[DFT-LDA] α-gallium telluride, atomically thin sheet, 3-layer slab: electron affinity = 4.06 eV
[DFT-LDA] MnBi2Te4 (manganese bismuth telluride) [R-3m], atomically thin sheet, 2-layer slab (remark: not the ground state): electron affinity = 4.24 eV
[HSE06@PBE] (11-20)-oriented bismuth antimonide surface [R3m], 9.0 Å thick layer: electron affinity = 4.20 eV
[GGA-PBE] Y2Sc2InN5 (yttrium scandium indium nitride) [I4mm], (110) surface, 4.7 Å thick layer: electron affinity = 2.24 eV
[PBE+D3(BJ)] In2GaAl2As5 (indium gallium aluminum arsenide) [R3m], (11-20) surface, 4.1 Å thick layer: electron affinity = 3.50 eV
[HSE06@PBE] In2GaP3 (indium gallium phosphide) [I-4m2], (100) surface, 6.1 Å thick layer: electron affinity = 4.56 eV
[DFT-LDA] 4H-CdI2 [P63mc], sheet, 3 layers: electron affinity = 4.19 eV
[GGA-PBEsol] (11-20)-oriented 2H-germanium surface, H-passivated thin film, t = 4.1 Å: electron affinity = 2.77 eV
[GGA-PBE] YSc2N3 (yttrium scandium nitride) [Cmcm], (001) surface, 11.7 Å thick layer: electron affinity = 3.11 eV
[DFT-LDA] SnSSe [I41md], (110) surface, 10.6 Å film: electron affinity = 5.50 eV
[HSE06@PBE] (11-20)-oriented NaBiSSe surface [R3m], 4.1 Å thick layer: electron affinity = 2.45 eV
[HSE] GaAlAs2 (gallium aluminum arsenide) [R3m], (11-20) surface, 8.0 Å thick layer: electron affinity = 3.86 eV
[PBE+D3(BJ)] WMoSSe3 [Cm], sheet, 1 layer (remark: doubtful): electron affinity = 3.95 eV
[DFT-LDA] ZrTiP2Cl2 [Pm], atomically thin sheet, 1L (remark: doubtful): electron affinity = 4.90 eV
[r²SCAN] (11-20)-oriented Al2PAs surface [R3m], 7.9 Å thick layer: electron affinity = 4.29 eV
[PBE+D3(BJ)] GaAl4Sb5 [R3m], (11-20) surface, 8.7 Å film: electron affinity = 4.04 eV
[PBE0@PBE] Na2ReI6 [R-3], sheet, 1 layer: electron affinity = 4.11 eV
[PBE+D3] MgZnSn6O8 (magnesium zinc tin oxide), atomically thin sheet (remark: doubtful): electron affinity = 2.51 eV
[vdW-DF] HfSnS4 (hafnium tin sulfide) [Imma], (110) surface, 10.3 Å thick layer: electron affinity = 4.99 eV
[DFT-LDA] scandium chloride [R-3], atomically thin sheet, 1L: electron affinity = 4.52 eV
[GGA-PBEsol] (11-20)-oriented CuInSTe surface [R3m], 4.2 Å thick layer: electron affinity = 3.99 eV
[GGA-PBEsol] (100)-oriented Al3B2P5 surface [Imm2], 7.2 Å thick layer: electron affinity = 4.60 eV
[r²SCAN+rVV10] (010)-oriented orthorhombic lithium indium diselenide surface, 12.8 Å thick layer: electron affinity = 4.02 eV
[GGA-PBEsol] Y2CSe, slab cut parallel to the (11-20) plane, thickness: approx. 7 Å, indexing: ordered cell, substitution: S for outermost Se: electron affinity = 2.47 eV